Calculated properties

Calculations on monoclinic Sn3Ge4Te7 [C2/m, No. 12] (-3% biaxial strain in the (010) plane) with DFT-r2SCAN yield a volume of 27.7 Å³ per atom. With DFT (LDA), we obtain for Ba2ZrTiSe6 [Pmm2] (at 6 GPa) a volume of 24.2 Å³ per atom. With PBEsol+D3(BJ), we obtain for orthorhombic Ga2Al2P3As [Amm2, No. 38] a volume of 20.6 Å³ per atom. Calculations on tetragonal ScNbO4 (scandium niobate) [P-4m2, No. 115] (at 3 GPa) with rSCAN yield a volume of 10.4 Å³ per atom.